Computed values

Li2B4O7 (I41cd) by DFT-r2SCAN → Li root mean square displacement (1D RMSD) at 298 K 0.130 Å, B root mean square displacement (1D RMSD) at 298 K 0.079 Å, O root mean square displacement (1D RMSD) at 298 K 0.089 Å
LaCrO₄(OH) (No. 14) by DFT-r2SCAN → static εr 12.5
Bi2TeS5 (Cmcm), holes by r2SCAN+SOC (remark: The undoped crystal's own electrons and holes change the coefficient by 10 μV/K or more up to 10¹⁹ per cm³ at 600 K and up to 10²⁰ at 900 K, and the second set's often at heavier doping and lower temperature too. Those values, of which some even have their sign reversed, hang on the gap, and on giving electrons and holes the same relaxation time. r2SCAN usually makes a gap too narrow. HSE06 gives these bands a gap of 0.59 eV) → thermoelectric power at 900 K and a carrier density of 1e+18 cm⁻³ -186 μV K⁻¹, thermoelectric power at 900 K and a carrier density of 1e+19 cm⁻³ -132 μV K⁻¹, thermoelectric power at 900 K and a carrier density of 1e+20 cm⁻³ 225 μV K⁻¹, thermoelectric power at 900 K and a carrier density of 1e+21 cm⁻³ 129 μV K⁻¹
CaAg₂O₄ (No. 88) by DFT-HSE06 → high-frequency relative permittivity 6.67, refractive index (RI) 2.58, Δn 0.494, reflectance in the transparent region below the gap 0.195, αe 13.8 Å³ per formula unit
La₂O₂(SeO₃) (No. 7) by DFT-r2SCAN (remark: signs depend on the cell's orientation) → e31 0.57 C/m², e32 0.53 C/m², e33 0.47 C/m², e35 0.12 C/m²
normal spinel Mg₂TiO₄, n-type carriers by HSE06+SOC (remark: The electrons are so heavy that they may hop rather than move in bands, which the calculation assumes) → thermoelectric power at 600 K and a carrier density of 1e+18 cm⁻³ -903 μV K⁻¹, thermoelectric power at 600 K and a carrier density of 1e+19 cm⁻³ -704 μV K⁻¹, thermoelectric power at 600 K and a carrier density of 1e+20 cm⁻³ -506 μV K⁻¹, thermoelectric power at 600 K and a carrier density of 1e+21 cm⁻³ -309 μV K⁻¹
Nb₅S₄ (No. 87) by DFT-r2SCAN → electron-phonon resistivity at 300 K 100.0 micro-ohm cm
Ca₂ZnP₂ (No. 36), n-type carriers by r2SCAN+SOC → largest ratio of power factor to scattering time at 300 K with a thermopower of at least 100 μV/K in magnitude 4.5 ×10¹⁰ W/(m K² s), largest ratio of power factor to scattering time at 600 K with a thermopower of at least 100 μV/K in magnitude 15 ×10¹⁰ W/(m K² s)